{"formula": "amorphous In-Ga oxide (In:Ga = 2:1)", "case": "In atom (bonded to 6 O at 2.08 to 2.41 Å), defect-free, quenched sample 3", "xc": "r2SCAN with semicore states", "remark": "such values missed their lab check, which had only other elements; a learned potential made the glass", "indium-115 quadrupolar coupling C_Q [MHz]": 359}
{"formula": "amorphous In-Ga-Zn oxide (In:Ga:Zn = 2:3:1)", "case": "O atom (bonded to 3 In and 1 Ga; 2.71 Å from the defect) at interstitial H (charge -1; as H on metal; nearest metals Ga at 1.6 Å, In at 2.0 Å, Zn at 3.0 Å, Ga at 3.1 Å and In at 3.5 Å)", "xc": "LAK on r2SCAN geometries", "remark": "such values missed their lab check; a learned potential made the glass; usually not the lowest form at this charge; includes a lasting rearrangement of the glass", "¹⁷O QCC (C_Q) [MHz]": -2.53}
{"formula": "GaN", "case": "arsenic substitutional on nitrogen next to a fluorine substitutional on nitrogen, overall spin moment 1 μB when the defect charge is +1, 0 μB when it is 0", "xc": "r2SCAN + one-dimensional multiphonon theory with HSE06 coupling", "remark": "one charge is never the lowest (negative U); near or past the s-wave limit, so it only shows fast capture; such values missed their lab check badly, and real capture can be far faster", "electron-capture cross section of the +1 charge state at 300 K, direct multiphonon process [cm²]": 1.1e-12}
{"formula": "a-InZnO (In:Zn = 1:2)", "case": "In atom (bonded to 5 O; 3.40 Å from the defect) at an O vacancy (charge +2; the missing O was bonded to 2 In and 2 Zn; nearest metals Zn at 2.1 Å, Zn at 2.3 Å, In at 2.4 Å, In at 2.4 Å and Zn at 2.8 Å)", "xc": "r²SCAN", "remark": "not checked against measurements; a learned potential made the glass; includes a lasting rearrangement of the glass; without the cell's charged background, about 0.2 eV higher per unit of positive charge; with the core hole its sign may differ", "In 1s binding energy shift without final-state effects, relative to the In average in the defect-free film [eV]": -0.04, "initial-state In 1s core-level binding energy shift relative to the same atom in the defect-free structure [eV]": 0.19}